DFT results

## hexagonal In$_{2}$GaAlO$_{6}$ [P-6m2]
MACE-MPA-0 (machine-learned potential) results
Voigt–Reuss–Hill shear modulus: 77.39 GPa
E$_{VRH}$: 201.2 GPa
c$_{11}$: 255.0 GPa
c$_{12}$: 135.4 GPa
c$_{13}$: 114.9 GPa
c$_{33}$: 269.1 GPa

## chalcopyrite copper indium diselenide(110) slab [I-42d], 8.2 Å thick
PBE+D3(BJ) results
electron affinity (EA): 4.3 eV
experiment: CuInSe2 (chalcopyrite, I-42d): electron affinity = 4.58 eV (300 K)

## wurtzite aluminum phosphide(10-10) slab, 13.5 Å thick
GGA-PBE results
IP: 5.7 eV

## monoclinic W$_{2}$S$_{3}$Se [Cm], two-dimensional crystal, 2 layers thick
r2SCAN+rVV10 results
remark: doubtful
IP: 5.7 eV

## rhombohedral scandium oxide(11-20) slab [R-3], 5.4 Å thick
GGA-PBE results
electron affinity (EA): 2.0 eV

## AlInNAs [P3m1]
GGA-PBE results
unit cell dimension a: 3.805 angstrom
lattice constant c: 6.187 angstrom
calculated density: 4.939 g/cc
average nearest-neighbor distance: 2.118 angstrom
avg. NN distance (Al): 1.884 angstrom
avg. NN distance (In): 2.290 angstrom

## MgHgZn3S5 [R3m], (11-20) surface, 5.8 Å film
GGA-PBEsol results
surface energy σ: 0.5 J m⁻²

## monoclinic ZrSnN$_{2}$Cl$_{2}$ [C2/m], two-dimensional crystal, 1L
optB88-vdW results
IP: 7.3 eV

## monoclinic In$_{2}$SSe [Cm]
PBE+D3(BJ) results
E$_{form}$: -0.5 eV per atom

## tetragonal CaPd$_{2}$As$_{2}$ [I4/mmm]
r2SCAN meta-GGA results
electronic DOS in a window of about ±0.2 eV centered on the Fermi energy: 0.356 states/eV per atom

## monoclinic Ni$_{2}$Cu$_{3}$(100) slab [C2/m], 7.2 Å thick
GGA-PBEsol results
remark: doubtful
electronic DOS in a window of about ±0.2 eV centered on the Fermi energy: 1.043 states/eV per atom

## cubic ZrTi$_{3}$N$_{4}$ [Pm-3m], neutral Ti-site vacancy, 32-atom supercell
GGA-PBEsol results
mean radial displacement of the defect's first coordination shell (positive outward): 0.080 angstrom
largest host-atom relaxation distance: 0.096 angstrom

## alpha-chromium(001) slab, 7.0 Å thick
vdW-DF2 results
remark: doubtful
electronic DOS in a window of about ±0.2 eV centered on the Fermi energy: 0.665 states/eV per atom
spin polarization ratio near the Fermi energy: 34.84 %
maximum local spin moment: 2.644 μ_B

## zinc blende gallium antimonide [F-43m], neutral Sb-site vacancy, Sb-rich limit, 32-atom supercell
vdW-DF-cx results
remark: doubtful: it includes the strain energy of another functional's geometry
E$_{form}$: 2.6 eV

## triclinic Al$_{5}$Ga$_{3}$C$_{2}$O$_{8}$ [P1]
HSE06@PBE results
computed electronic band gap: 4.8 eV

## orthorhombic TiTaSi$_{4}$(110) slab [F222], 4.2 Å thick
GGA-PBE results
electronic DOS in a window of about ±0.2 eV centered on the Fermi energy: 0.703 states/eV per atom